Compound  Space group  System  Functional  Remark  Mean electron mass [electron masses]  lab value
RbCN  R3m  on the lattice of KCN  HSE06  -  0.75  -
AlGaCu2S4  No. 82  -  HSE06  -  0.23  -
C2H4N2Se2  No. 14  -  rVV10  -  1.11  -
NaAs3O4I2  No. 38  under 4 GPa  HSE06  -  0.33  -
V2Sr3O8  No. 166  biaxial ε_∥ = +2%, (10-10) plane  LDA  doubtful  1.79  -
KRb3Li4Te4  I4mm  -1.5% biaxial strain in the (001) plane, other dimensions held  PBEsol  -  0.23  -
Ag2RaSiTe4  No. 23  -  r2SCAN  doubtful: the gap is so narrow that the bands may be inverted  0.35  -
WCl6  R-3  +4.5% shear strain between [1-100] and [11-20]  mTASK  doubtful  1.85  -
AuRbCs4O2Te  No. 123  -  TASK  -  1.01  -
HfBa2Se4  No. 11  under +1.12% shear between [100] and [010]  HSE06  -  0.61  -
Sr2CaGa2P4  P1  +1% uniaxial strain along [100]  r2SCAN  -  0.43  -
C12H10Cl2HgN2O4  No. 2  under 1 GPa  rVV10  doubtful  3.82  -
AlCuS2  No. 84  in the unit cell of CuAlSe2  HLE17  -  0.68  unstrained AlCuS2 (I-42d): electron mass = 0.12 m_e (single crystal, exciton reflectivity analysis)
C20H13Br2As  No. 2  -  r²SCAN+D4  -  2.65  -
GeHF3  No. 173  under 8 GPa  r²SCAN+D3(BJ)  doubtful: two programs disagree under rVV10  2.93  -
C4H5F2NO2  No. 14  -  rVV10  -  3.05  -
AuBr3  No. 14  -  HSE06+D3(BJ)  -  1.11  -
Si2CN4  No. 41  uniaxial [010] strain of +1%  r2SCAN  -  0.97  -
AlIn3P3As  No. 156  biaxial ε_∥ = -0.75%, (0001) plane  r²SCAN+D4  -  0.11  -
KHBr2  No. 140  under +1.5% shear between [001] and [100]  HSE06  -  0.35  -
SnPb5S3Te3  No. 156  uniaxial [0001] strain of -2.4%  PBEsol  doubtful: the gap is so narrow that the bands may be inverted  0.14  -
BaCsP  No. 216  -  r2SCAN  doubtful  0.28  -
GeSi4C5  No. 8  -  GFN1-xTB (tight binding)  -  0.41  -
Al2K2S3Te  No. 5  in the unit cell of Ag2Al2S3Te  N12-SX  -  0.53  -
Rb4Te3Se  No. 6  ε_biax = +3% in the (001) plane, all other strains zero  GLLB-SC  -  1.03  -
Ga3Al5N8  No. 21  +1.5% [100] uniaxial strain, lateral dimensions fixed  TASK  -  0.37  -
Al3GaInP5  No. 160  ε_biax = +3.6% in the (0001) plane, all other strains zero  SCAN  -  0.16  -
Cs3H2F  No. 65  -  PBEsol  -  0.48  -
CuBSSe  No. 9  -  r2SCAN  -  0.43  -
RbB3S5  P1  -  BLYP+D3(BJ)  -  1.21  -
Sr4SeTe3  No. 65  -  PBEsol  doubtful  0.33  -
C5H4P2O3Te2  No. 2  -  HSE06+D3(BJ)  doubtful  4.17  -